Simulation summary

Compound	Space group	System	Method	Remark	Computed lowest direct bandgap [eV]
CaSbO2Cl	P2_1/m	+2% biaxial strain in (001), no Poisson relaxation	DD-r2SCANH+SOC	-	6.042
InGaAl2N4	I-42m	+2.4% biaxial strain in the (001) plane, other dimensions held	GW (G₀W₀@r2SCAN)	-	2.991
In5Ga2P5As2	R3m	-	DFT (PBEsol)	doubtful: the gap is so narrow that the bands may be crossed or inverted	0.110
ordered Cs1.5Li1.5P	R-3m	-	hybrid DFT (HSE06)	-	2.379
Al3PAs2	Imm2	biaxially strained by +1.5% in the (001) plane	hybrid DFT (HSE06)	-	2.332
Sr2SCl2	P-3m1	same cell size and shape as Ca2SCl2	HSE06+D3	-	4.868
Ca2SF2	P-3m1	-	AM05	-	3.726
zirconium disulfide (ZrS2)	P6_3mc	+3% [11-20] uniaxial strain, lateral dimensions fixed	HISS	-	2.819